Computed values

r²SCAN predicts that K2TiCl2I4 [C2/m] has a mean distance from the Ti site to its 2 nearest neighbours of 2.308 Å.